Calculated properties

| compound | space group | theory | mh* (harmonic average over directions) [m_0] |
|---|---|---|---|
| ordered Mg0.5Cd0.5Se0.5Te0.5 | R3m | BEEF-vdW | 0.274 |